Computed values

When N replacing O, plus added F, near the interface of an amorphous HfO2 layer on amorphous In2O3 (2.3 Å from interface 1 on the amorphous In2O3 side) is calculated with HSE06 (remark: one site in one model), the total spin magnetic moment (q = +6) is 0.00 μB. We ran HSE06 on Zn on Hf's site near the interface of amorphous HfO2 on amorphous InGa3Zn2O8 (1.7 Å into the amorphous HfO2 from interface 1, at a site bonded to 6 O) (remark: one site in one model) and found that its total spin magnetic moment (q = -2) is 0.00 μB, its nearest-neighbor distance of the Zn atom, to O, charge state -2 is 1.994 Å and its IAO partial charge on Zn (charge state -2) is 1.52 e. When H interstitial near the Si(111) interface with Si3N4 (Δz = 0.3 Å into Si from interface 1, 1 N bonded in the +1 state, 1 Si in the -1 state) is calculated with HSE06 (remark: one site in one model), the total spin magnetic moment (q = 0) is 1 μB, the nearest-neighbor distance of the H atom, to Si, charge state 0 is 1.506 Å, the IAO partial charge on H (charge state 0) is -0.14 e and the largest Hirshfeld atomic magnetic moment, on Si, in charge state 0 is 0.41 μB. We ran HSE06 on V_O with NH added near the interface of o-Hf0.5Zr0.5O2(100) on a-Al2O3 (0.0 Å from interface 1 on the amorphous Al2O3 side) (remark: one site in one model; the passivant doesn't stay bonded at the defect) and found that its total spin magnetic moment (q = +4) is 0.00 μB. When interstitial O near the a-HfO2/a-Al2O3 interface (distance to interface 1 = 3.1 Å, in a-HfO2, local coordination 2 Hf + 1 O at q = +2, 3 Hf at q = -2) is calculated with HSE06 (remark: one site in one model; the defect moves or rebonds away from this site), the total spin magnetic moment (q = 0) is 0.00 μB, the shortest bond length of the O atom, to O, charge state 0 is 1.462 Å and the IAO partial charge on O (charge state 0) is -0.44 e. When an N vacancy near the interface of Si3N4 on polar GaN surfaces (GaN (000-1) N-face against Si3N4, interface 2, 0.8 Å into GaN, site bonded to 3 Ga + 1 Si) is calculated with HSE06 (remark: one site in one model), the total spin magnetic moment (q = +1) is 0.00 μB and the shortest interatomic distance across the vacant site, Si-Ga, for charge state q = +1 is 2.65 Å. When gallium vacancy in the vicinity of the interface between a pseudomorphic Al0.25Ga0.75N layer and GaN(0001) (6.2 Å inside GaN from its Ga-polar (0001) interface with Al0.25Ga0.75N (interface 1), bonded to 4 N) is calculated with HSE06 (remark: one site in one model), the total spin magnetic moment (q = -2) is 1 μB, the shortest N-N distance across the vacancy in charge state -2 is 3.47 Å and the largest Hirshfeld atomic magnetic moment, on N, in charge state -2 is 0.74 μB. We ran HSE06+D3(BJ) on a Se vacancy with added O near the interface of amorphous Al2O3 on monolayer WSe2 (1.6 Å into the monolayer WSe2 from interface 1) (remark: one site in one model) and found that its total spin magnetic moment (q = -3) is 1 μB, its nearest-neighbor distance of the O atom, to Al, charge state -3 is 1.754 Å, its IAO partial charge on O (charge state -3) is -0.85 e and its largest Hirshfeld atomic magnetic moment, on W, in charge state -3 is 0.59 μB. We ran HSE06 on Cl on Se's site beside a vacancy of Se across the layer in free-standing monolayer 2H-MoSe2 (remark: may be a broken-symmetry spin state; such sites, shapes and spins missed their lab check) and found that its M_tot (spin only, q = 0) is 1 μB. We ran rev-vdW-DF2 on r2SCAN+rVV10 geometries on a lone N atom on free-standing monolayer h-BN with a hexagonal hole made by removing the six atoms of one ring (at its landing site) and found that its M_tot (spin) is 1 μB. When interstitial O near the a-ZrO2/a-Al2O3 interface (4.3 Å past interface 1 into the amorphous ZrO2, for q = +2 bound to 1 O + 2 Zr, for q = -2 bound to 3 Zr) is calculated with HSE06 (remark: one site in one model), the total spin magnetic moment (q = 0) is 0.00 μB, the shortest bond length of the O atom, to O, charge state 0 is 1.451 Å and the IAO partial charge on O (charge state 0) is -0.48 e. When a Si dangling bond (backed by two Si and one Ge, a centre of the Pb family) with added OH near the interface of SiO2 on Si0.5Ge0.5(001) pseudomorphic to Si (in the Si0.5Ge0.5, 0.9 Å away from interface 1) is calculated with HSE06 (remark: one site in one model), the total spin magnetic moment (q = 0) is 0.00 μB. When a Ga vacancy near the interface of SiO2 on the polar faces of Al0.25Ga0.75N (3.2 Å into the Al0.25Ga0.75N from interface 1, the metal face, (0001), of Al0.25Ga0.75N against SiO2, at a site bonded to 4 N) is calculated with HSE06 (remark: one site in one model), the total spin magnetic moment (q = 0) is 3 μB, the shortest N-N distance across the vacancy in charge state 0 is 3.53 Å and the largest Hirshfeld atomic magnetic moment, on N, in charge state 0 is 0.78 μB. When the N_O defect near the Al2O3-on-Al0.25Ga0.75N(0001) interface (2.8 Å into amorphous Al2O3 from interface 1 (Ga face, (0001), of Al0.25Ga0.75N), site bonded to 4 Al) is calculated with HSE06 (remark: one site in one model), the total spin magnetic moment (q = -1) is 0.00 μB, the nearest-neighbor distance of the N atom, to Al, charge state -1 is 1.818 Å and the IAO partial charge on N (charge state -1) is -1.15 e. We ran HSE06 on interstitial Cl near the interface of amorphous HfO2 on amorphous InGaZn4O7 (3.2 Å into the amorphous InGaZn4O7 from interface 2, bonded to 3 Hf + 1 In + 1 Zn at charge +3, bonded to 2 Zn at charge -1) (remark: one site in one model) and found that its total spin magnetic moment (q = -1) is 0.00 μB, its nearest-neighbor distance of the Cl atom, to Zn, charge state -1 is 2.255 Å and its IAO partial charge on Cl (charge state -1) is -0.63 e. We ran HSE06 on N-decorated O vacancy near the interface of amorphous HfO2 on amorphous SiO2 (2.7 Å from interface 1 on the amorphous HfO2 side) (remark: one site in one model) and found that its total spin magnetic moment (q = 0) is 1 μB, its nearest-neighbor distance of the N atom, to Hf, charge state 0 is 2.128 Å, its IAO partial charge on N (charge state 0) is -0.71 e and its largest Hirshfeld atomic magnetic moment, on N, in charge state 0 is 0.72 μB. When a Si dangling bond (backed by three Si, a centre of the Pb family) with As in place of the Si near the interface of interface model 3 of SiO2 on Si(001) (0.9 Å deep in Si, measured from interface 1) is calculated with HSE06 (remark: one site in one model), the total spin magnetic moment (q = 0) is 0.00 μB, the nearest-neighbor distance of the As atom, to Si, charge state 0 is 2.343 Å and the IAO partial charge on As (charge state 0) is -0.20 e. We ran HSE06 on substitutional Mo on the W site of freestanding single-layer Janus WSSe (2H phase) (remark: such sites, shapes and spins missed their lab check) and found that its M_tot (spin only, q = -1) is 1 μB, its distance from Mo to the nearest S atom, charge state q = -1 is 2.38 Å and its Bader charge on Mo (q = -1) is 1.16 e. We ran HSE06 on interstitial H near the interface of HfO2 on Ga-terminated GaAs(001) (5.4 Å into the GaAs from interface 2, the lower cation-terminated (001) face of GaAs against HfO2, bonded to 1 As + 1 Ga at charge +1, bonded to 1 Ga at charge -1) (remark: one site in one model) and found that its total spin magnetic moment (q = +1) is 0.00 μB, its nearest-neighbor distance of the H atom, to As, charge state +1 is 1.530 Å and its IAO partial charge on H (charge state +1) is -0.05 e. When O interstitial near the Si(001) interface with Si2N2O (0.3 Å from interface 2 into the Si, q = 0: bonded to 2 Si, q = -2: bonded to 2 Si) is calculated with HSE06 (remark: one site in one model; the defect moves or rebonds away from this site), the total spin magnetic moment (q = -2) is 0.00 μB, the nearest-neighbor distance of the O atom, to Si, charge state -2 is 1.619 Å and the IAO partial charge on O (charge state -2) is -0.90 e. When interstitial oxygen close to the interface between Al2SiO5 and GaN(0001) (1.3 Å from interface 2 into the amorphous Al2SiO5, N-polar (000-1) GaN/Al2SiO5, 2 Al + 1 Si neighbours in charge state +2, 3 Al in charge state -2) is calculated with HSE06 (remark: one site in one model; its depth differs with its charge), the total spin magnetic moment (q = -2) is 0.00 μB, the nearest-neighbor distance of the O atom, to Al, charge state -2 is 1.794 Å and the IAO partial charge on O (charge state -2) is -0.91 e. We ran HSE06+D3(BJ) on a V_O–H pair near the amorphous Al2O3/1L MoS2 heterointerface (1.5 Å from interface 1 on the amorphous Al2O3 side) (remark: one site in one model; the passivant doesn't stay bonded at the defect; its depth differs with its charge) and found that its total spin magnetic moment (q = +3) is 0.00 μB, its nearest-neighbor distance of the H atom, to O, charge state +3 is 0.969 Å and its IAO partial charge on H (charge state +3) is 0.39 e. We ran HSE06 on a regular As-As bond with added H and F near the interface of Al2O3 on As-terminated In0.5Ga0.5As(001) (1.2 Å beneath the top (001) surface of In0.5Ga0.5As, As-terminated, in contact with Al2O3, interface 1) (remark: one site in one model; the defect moves or rebonds away from this site) and found that its total spin magnetic moment (q = +2) is 0.00 μB. We ran HSE06+D3(BJ) on a V_O–N pair near the amorphous HfO2/1L WS2 heterointerface (1.1 Å from interface 1 on the amorphous HfO2 side) (remark: one site in one model) and found that its total spin magnetic moment (q = 0) is 1 μB, its nearest-neighbor distance of the N atom, to Hf, charge state 0 is 2.125 Å, its IAO partial charge on N (charge state 0) is -0.72 e and its largest Hirshfeld atomic magnetic moment, on N, in charge state 0 is 0.72 μB. When an H-decorated As vacancy near the Al2O3 interface on the In-terminated InAs(001) surface (2.0 Å into InAs from interface 1 (cation-terminated top (001) face of InAs, in contact with Al2O3)) is calculated with HSE06 (remark: one site in one model; its depth differs with its charge), the total spin magnetic moment (q = 0) is 0.00 μB, the nearest-neighbor distance of the H atom, to In, charge state 0 is 1.743 Å and the IAO partial charge on H (charge state 0) is -0.17 e. We ran HSE06 on Al on Ga's site with added F near the interface of amorphous HfO2 on amorphous InGaZnO4 (2.9 Å into the amorphous InGaZnO4 from interface 1) (remark: one site in one model) and found that its total spin magnetic moment (q = 0) is 1 μB and its largest Hirshfeld atomic magnetic moment, on O, in charge state 0 is 0.42 μB. When N replacing O, plus added H, near the interface of an amorphous SiO2 layer on amorphous InGaZnO4 (6.3 Å from interface 2 on the amorphous InGaZnO4 side) is calculated with HSE06 (remark: one site in one model; the passivant doesn't stay bonded at the defect), the total spin magnetic moment (q = +5) is 1 μB and the largest Hirshfeld atomic magnetic moment, on N, in charge state +5 is 0.56 μB. When Lu_W point defect in suspended monolayer 2H-WSe2 is calculated with HSE06 (remark: the spin is unsure; such sites, shapes and spins missed their lab check), the M_tot (spin only, q = +1) is 2 μB, the M_tot (spin only, q = 0) is 3 μB and the M_tot (spin only, q = -1) is 2 μB. We ran HSE06 on a Si dangling bond (backed by three Si, a centre of the Pb family) with added H near the interface of Si(110)/SiO2/HfO2 system (0.9 Å into the silicon from its upper (110) interface with SiO2 (interface 1)) (remark: one site in one model) and found that its total spin magnetic moment (q = 0) is 0.00 μB. When O interstitial (O_i) near the interface, o-Hf0.5Zr0.5O2(100) on a-SiO2 (0.4 Å into the orthorhombic Hf0.5Zr0.5O2 from interface 2, bonded to 1 Hf + 1 Si + 1 Zr at charge +2, bonded to 1 Hf + 1 Si + 1 Zr at charge -2) is calculated with HSE06 (remark: one site in one model; the defect moves or rebonds away from this site), the total spin magnetic moment (q = -1) is 1 μB, the nearest-neighbor distance of the O atom, to Si, charge state -1 is 1.706 Å, the IAO partial charge on O (charge state -1) is -0.82 e and the largest Hirshfeld atomic magnetic moment, on O, in charge state -1 is 0.60 μB. We ran HSE06 on a Ge dangling bond (backed by two Si and one Ge) with N in place of the Ge near the interface of SiO2 on relaxed Si0.75Ge0.25(001) (0.9 Å into the Si0.75Ge0.25 from interface 1) (remark: one site in one model) and found that its total spin magnetic moment (q = 0) is 0.00 μB, its nearest-neighbor distance of the N atom, to Si, charge state 0 is 1.767 Å and its IAO partial charge on N (charge state 0) is -0.97 e. We ran HSE06 on V_Si near the interface in SiO2/4H-SiC model 4, with SiO2 on both polar faces (1.3 Å deep in 4H-SiC from interface 2, SiO2 on the (000-1) C face, 4-fold C-coordinated site) (remark: one site in one model; the defect moves or rebonds away from this site) and found that its total spin magnetic moment (q = -1) is 1 μB, its shortest C-C distance across the vacancy in charge state -1 is 1.57 Å and its largest Hirshfeld atomic magnetic moment, on C, in charge state -1 is 0.49 μB.